Calculated properties

Calculations on monoclinic RbNaTl2BrCl3 (Pm, #6) with hybrid DFT (HSE06) yield a computed direct band gap of 4.287 eV.
With DFT (PBEsol), we obtain for Mg2Hg3O5 (I4/mmm) a N(E) within ~0.2 eV of E_F of 0.274 states/eV per atom.
Calculations on monoclinic BeCdSn2Sb3As (Cm, #8) with hybrid DFT (HSE06) yield a computed electronic band gap of 0.00 eV.
With GW (G₀W₀@r²SCAN), we obtain for rhombohedral ordered Cd0.25Zn0.75Te (R3m, #160) (+4.5% [11-20] uniaxial strain, lateral dimensions fixed) a computed direct band gap of 1.887 eV.
With r²SCAN+rVV10, we obtain for HfV2S3Se3 (P3m1) (on the lattice of HfSn2S3Se3) a N(E) within ~0.2 eV of E_F of 0.475 states/eV per atom, a spin polarisation near the Fermi level of 77.73 % and a largest local spin magnetic moment μ_spin of 1.560 Bohr magnetons.
Calculations on rhombohedral Pb4SnS4Se (R-3m, #166) (ε_biax = -1% in the (0001) plane) with vdW-DF-cx yield a strain energy per atom of 1.328 meV atom⁻¹ and an average of the two in-plane principal stresses (tension taken as positive) of -0.797 GPa.
Calculations on cubic TaCoGe (F-43m, #216) with DFT (PBEsol) yield a static dielectric constant of 29.0.
Calculations on orthorhombic HfTaN (Cmmm, #65) with DFT (r2SCAN) yield a calculated density of 14.39 g/cm³, a mean nearest-neighbour (NN) spacing of 2.151 Å, a unit cell dimension a of 7.191 Å, a b of 7.586 Å, a cell length c of 3.160 Å and a mean Ta-site bond distance (CN = 3) of 2.149 Å.
With DFT (PBEsol), we obtain for Ca3LaAl8 (P3m1) a cell volume per atom of 21.2 A^3/atom.
Calculations on AlPOTeSe2 (P1) with DFT (PBEsol) yield a directionally averaged hole effective mass (harmonic mean) of 0.822 m_e, an arithmetic mean of the Voigt and Reuss shear moduli of 14.59 GPa, a VRH Young's modulus of 35.72 GPa, a highest Γ-point phonon frequency of the simulation cell of 922.8 cm⁻¹, an energy of mixing ΔE_mix (reference states: AlPOSe3 and AlPOTe3, both in space group P1) of 9.324 meV atom⁻¹ and a Poisson's ratio (Hill) of 0.224.
Calculations on tetragonal BaLaHf2O6 (P4/mmm, #123) with hybrid DFT (HSE06) yield a N(E) within ~0.2 eV of E_F of 0.278 states/eV per atom.
Calculations on orthorhombic Zr3CN2 (Immm, #71) with DFT (LDA) yield a N(E) within ~0.2 eV of E_F of 0.292 states/eV per atom.